Calculated properties

When nitrogen substituting for oxygen in amorphous InGaZnO4 with a low density of 5.24 g/cm³ (parent site O, CN = 3: Ga (1.82 Å), Zn (1.90 Å), In (2.11 Å)) is calculated with HSE06 (relaxed in HSE06) (remark: a learned potential made the glass; not checked against measurements, and a related check on crystals missed; one site in one model; includes a lasting rearrangement of the glass), the reaction energy for filling the oxygen vacancy with ½N2 (charge state 0 → -1, Fermi level at the CBM, negative if favorable) is 0.24 eV and the reaction energy for filling the oxygen vacancy with ½N2 (charge state +2 → -1, Fermi level at the CBM, negative if favorable) is -0.79 eV.
We ran harmonic transition-state theory on RPBE//rev-vdW-DF2 on the reaction Ta((CH3)3CN)(N(CH3)2)3* → Ta(CH3C(CH2)(CH3)N)(N(CH3)2)3* + H* on Al-terminated Al3Ta(110) (remark: the reactant is unbound in this method, so this means little) and found that its log₁₀ of the forward rate constant k_f (s⁻¹) at 200 °C is -1.3, its log₁₀ of the forward rate constant k_f (s⁻¹) at 300 °C is 1.2 and its log₁₀ of the forward rate constant k_f (s⁻¹) at 400 °C is 2.9.